Calculated properties

crystal  space group  case  theory  result
tetragonal AgMgO4P  I-4  evaluated at temperature T = 300 K  r2SCAN  cutoff frequency for 50% of the phonon heat transport in 100 nm grains 46 cm⁻¹; cutoff frequency for 90% of the phonon heat transport in 100 nm grains 268 cm⁻¹
tetragonal MoO5P  P4/n  -  r2SCAN+U+rVV10  phonon cutoff frequency 1203 cm⁻¹; highest LO phonon frequency at Γ 1203 cm⁻¹; DOS-weighted average phonon frequency ω_av 500 cm⁻¹; Debye temperature from the mean phonon frequency 958 K; largest phonon DOS gap 255 cm⁻¹; zero-point energy correction 92.9 meV per atom
BaAg5  P6/mmm  -  r2SCAN  intraband plasma frequency Ω_p 5.2 eV; RMS Fermi speed 0.60 ×10⁶ m/s; Fermi-level density of states g(E_F) summed over spin 0.65 per eV per atom; dimensionless electron–phonon coupling (EPC) strength λ 0.53; transport EPC parameter 0.61; phonon energy ħω where cumulative λ_tr(ω) reaches λ_tr/2 7.9 meV
Bi3O3S  R-3  -  HSE06+SOC  S (undoped, τ ∝ 1/DOS, 300 K) -28 μV/K; S (undoped, τ ∝ 1/DOS, 600 K) -15 μV/K; S (undoped, τ ∝ 1/DOS, 900 K) -4 μV/K